Calculated properties

Crystal	Symmetry	Functional	Remark	Excess enthalpy over a mechanical mixture of C2/m Zr2B and C2/m Ti2B [meV/atom]
monoclinic ZrTiB	Cm	rSCAN	doubtful: it includes the strain energy of another functional's geometry	54.15